Ti3AuAl2 (P4/mmm), (110) surface, 6.0 Å film
functional: r2SCAN meta-GGA
work function: 4.16 eV

Ag1 O4 P1 Zn1 (I-4), (100) surface, 10.2 Å thick
functional: HSEsol
theoretical smallest valence-to-conduction band gap at the same k-point: 3.808 eV

Ca1 H4 Pt1 (Immm)
functional: PET-OMat-S+D3(BJ) (machine-learned potential)
enthalpy of formation: -0.52 eV/atom

La1 O4 Sr1 (C2/m)
functional: DFT (PBEsol)
average volume per atom: 15.7 Å³/atom